Calculated properties

Si dangling bond (backed by two C and one O) with added H near the interface of SiO2 on 3C-SiC(001), 0.8 Å into the 3C-SiC from interface 2 by hybrid DFT (HSE06) (remark: one site in one model; shallow levels aren't counted; a lower structure may be missing) -> stable charge across the gap of 3C-SiC 0.00 e